Simulation summary

r2SCAN+rVV10 on rescaled rev-vdW-DF2 geometries gives the Si-terminated IrSi(011) surface covered by a layer of O atoms (axes b < a < c, 10.2 O atoms/nm²) (remark: the same calculation in rev-vdW-DF2 missed its lab check on pure metals; the layer reconstructs the surface, and other reconstructions may be lower) a mean adsorption energy per O atom (O taken from gaseous H2O minus H2, negative if exothermic) of -0.69 eV.
RPBE on rescaled rev-vdW-DF2 geometries predicts that a layer of atomic O on the Co/Si-terminated CoSi(100) surface (5.1 O atoms/nm²) (remark: the same calculation in rev-vdW-DF2 missed its lab check on pure metals; the clean slab may be magnetic) has a mean adsorption energy per O atom (O taken from gaseous H2O minus H2, negative if exothermic) of 0.03 eV.
r2SCAN+rVV10 on rescaled rev-vdW-DF2 geometries gives a layer of atomic O on the Si-terminated tetragonal MoSi2(112) surface (9.7 O atoms/nm²) (remark: the same calculation in rev-vdW-DF2 missed its lab check on pure metals; the layer reconstructs the surface, and other reconstructions may be lower; metastable, as a structure with another adatom moved lies lower) a mean adsorption energy per O atom (O taken from gaseous H2O minus H2, negative if exothermic) of -1.35 eV.
rev-vdW-DF2 gives an atomic O adlayer on the stepped Rh(211) surface (9.9 O atoms/nm²) (remark: this method missed its lab check on pure metals) a mean adsorption energy per O atom (O taken from gaseous H2O minus H2, negative if exothermic) of 0.58 eV.